SrPd2(100)/Ni(100) / r2SCAN+rVV10 / work of separation per unit area 2.93 J/m2 / closest atomic contact across the interface 2.46 angstrom / work function of the film minus that of the substrate -1.21 eV
Zr9S2(101)/Au(110) / r2SCAN+rVV10 / work of separation per unit area 4.03 J/m2 / closest atomic contact across the interface 2.72 angstrom / work function of the film minus that of the substrate -1.67 eV
Ta(110) contact to 1L MoS2 / r2SCAN+rVV10 (remark: the sheet didn't stay whole) / unrelaxed W_sep 2.52 J/m2 / interfacial spacing 1.96 angstrom / work function Φ of the contact 4.93 eV / sheet-induced vacuum level shift 0.0169 eV
PbI2(0001) covered by Mo(111) / r2SCAN+rVV10 with HSE06 band edges (remark: this method failed a lab check: a barrier's change between two metals on one substrate) / Ec − EF at the interface -0.510 eV / EF − Ev at the interface 2.71 eV
Pnma Tl2BeF4(001) on Fd-3m Si(100) / r2SCAN+rVV10 with HSE06 band edges / hole barrier from the film into the substrate -2.98 eV / electron barrier from the substrate into the film 0.976 eV
Ni(111) on CdF2(110) (fluorite structure) / r2SCAN+rVV10 (remark: this method failed a lab check: a work of adhesion's change between two substrates) / interface separation energy 1.32 J/m2 / work of adhesion (lesser of the work of separation and twice the metal surface energy) 1.32 J/m2 / contact angle 118 °
RuAs2(010)/SiSe2(110) / r2SCAN+rVV10 / work of separation per unit area 0.509 J/m2 / closest atomic contact across the interface 2.71 angstrom / interfacial dipole 0.784 eV
RbSmSe2(10-14) covered by Mn2Au(110) / r2SCAN+rVV10 with HSE06 band edges (remark: this method failed a lab check: a barrier's change between two metals on one substrate; 4f levels left out) / Ec − EF at the interface 0.620 eV / EF − Ev at the interface 1.89 eV
amorphous Ca0.5Ta0.5O1.5N0.17 on 4H-SiC / r2SCAN with hybrid band edges (remark: a learned potential made the glass; this method failed a lab check: barrier for electrons) / electron barrier from the semiconductor into the insulator 0.220 eV
LaScO3/Pb0.5Ba0.5TiO3 heterojunction on Pb0.5Ba0.5TiO3(001) / a dielectric-dependent hybrid + SOC / hole barrier from the first layer into the second layer -0.669 eV / calculated band gap Eg of the first layer 6.21 eV / calculated band gap Eg of the second layer 2.67 eV
HfN(001)/Os(0001) interface / r2SCAN+rVV10 / interface separation energy 4.05 J/m2 / work of adhesion (lesser of the work of separation and twice the metal surface energy) 4.05 J/m2 / contact angle 83.6 ° / interfacial separation 2.48 angstrom
RbO(001)/Ge(110) stack, coincidence cell 3 / r2SCAN+rVV10 with HSE06 band edges / hole barrier from the film into the substrate -0.868 eV / electron barrier from the substrate into the film 1.96 eV
Im-3m W(100) on Pbam Y4C5(110) / r2SCAN+rVV10 / work of separation per unit area 3.51 J/m2 / closest atomic contact across the interface 2.00 angstrom / work function of the film minus that of the substrate 0.730 eV
MgSi/amorphous Al2O3 stack / r2SCAN with HSE06 band edges (remark: a learned potential made the glass; doubtful) / EF − Ev at the interface 5.00 eV
Te(10-10)/Rh2O3(010) / r2SCAN+rVV10 / work of separation per unit area 1.37 J/m2 / closest atomic contact across the interface 2.16 angstrom / interfacial dipole -1.33 eV
BaMg2As2(0001)/Nd2O2Te(103) / r2SCAN+rVV10 / work of separation per unit area 1.04 J/m2 / closest atomic contact across the interface 1.92 angstrom / interfacial dipole 0.195 eV
hexagonal cadmium(II) telluride / an estimate of the branch point (r2SCAN+rVV10) / E_CNL − EV 0.85 eV
Ca3Ti2O7(110)/InGaN2(010) [wurtzite (10-10)] stack / r2SCAN+rVV10 with HSE06 band edges / hole barrier from the film into the substrate -1.78 eV / electron barrier from the substrate into the film 0.655 eV
Rb2S3(010)/WO3(001) / r2SCAN+rVV10 / work of separation per unit area 0.603 J/m2 / closest atomic contact across the interface 2.83 angstrom / interfacial dipole -3.72 eV
tetragonal ordered Ta0.5Nb0.5Al3 [No. 123] / r2SCAN+rVV10 / work of adhesion Wad on MgO(001) (r2SCAN+rVV10) 0.73 J/m2 / wetting ratio Wad/2γ with MgO(001) (r²SCAN+rVV10) 0.16
LaAlO3(11−20)/Ta(110) interface / r2SCAN+rVV10 / interfacial separation 1.58 angstrom
TaS2(0001)/ZnGa2O4(111) / r2SCAN+rVV10 / closest atomic contact across the interface 2.21 angstrom / interfacial dipole 0.665 eV
Ba3SnO(100)/Ba2HfS4(001) / r2SCAN+rVV10 (remark: this method failed a lab check: work of separation) / work of separation per unit area 0.808 J/m2
Fm-3m Ca(111) on P63/mmc BaAgSb(10-10) / r2SCAN+rVV10 / closest atomic contact across the interface 2.81 angstrom / interfacial dipole -0.292 eV